First-principles data

When ZnSiAs2 [R3m] (-2% biaxial strain in the (11-20) plane) is calculated with PET-MAD-S 1.6 (machine-learned potential), the volume is 21 Å³ per atom.
When AsSc2Se [P63/mmc] (keeping the Sc2AsTe lattice) is calculated with DFT (PBEsol), the density of states within about 0.2 eV of the Fermi level is 0.542 states/eV per atom.
When Mg4ZnS2Te3 [R3m] is calculated with PBE0, the calculated band gap is 2.9 eV.
When CsNaSe (cesium sodium selenide) [P-6m2] is calculated with hybrid DFT (HSE06), the calculated smallest direct gap is 2.557 eV.
We ran SevenNet-l3i5 (machine-learned potential) on YLu3Zn2In2 intermetallic [I4mm] (remark: doubtful: it relaxed to a cell whose proportions differ from the given one's by over 8%) and found that its energy of formation is -0.4 eV per atom.
We ran rVV10 on F4MoN2 [P-1] (under an applied pressure of 2 GPa) and found that its net moment is 0.3 μB per atom.
We ran PET-OMat-S (machine-learned potential) on CoCu5 intermetallic [P2/m] and found that its highest zone-centre vibration of the computed cell is 263.2 cm⁻¹.
We ran HSE12s on NiPtAl2 intermetallic [Fm-3m] and found that its elastic constant C44 is 98.94 GPa and its Poisson's ratio (Hill average) is 0.373.
We ran DFT (r2SCAN) on Ca2In3Sn intermetallic [Cm] and found that its density is 5.432 g/cm³, its mean distance to the nearest neighbour is 3.063 Å, its lattice constant a is 11.70 Å, its lattice constant b is 4.747 Å, its lattice constant c is 7.613 Å and its β of the conventional cell is 128.2 °.
When Cd4HgSe5 (cadmium mercury selenide) [R3m] is calculated with DFT (r2SCAN) (remark: without LO-TO splitting), the top optical phonon is 196 cm⁻¹.
We ran hybrid DFT (HSE06) on ScIrRhGa [F-43m] and found that its lowest optical phonon at the zone centre (negative if imaginary) is 168.1 cm⁻¹.
We ran DFT (PBEsol) on Mg3Hf5Zr intermetallic [Cm] and found that its mean distance from Zr to its 12 nearest neighbours is 3.137 Å and its mean distance from Hf to its 12 nearest neighbours is 3.133 Å.
We ran DFT (PBEsol) on SrSc2ZrO6 (strontium scandium zirconium oxide) [P-3m1] (remark: without LO-TO splitting) and found that its top optical phonon is 794 cm⁻¹.
When HfZrTiSe6 (hafnium zirconium titanium selenide) [P312] is calculated with BEEF-vdW, the energy of formation is -1.2 eV per atom.
We ran WC on SrMg4Sc [F-43m] (+1.6% uniaxial strain along [110]) and found that its calculated band gap is 0.0 eV.
When BBr2KO3Zn2 [R32] is calculated with DFT (r2SCAN), the hole mass (harmonic mean over directions) is 2.084 m_e.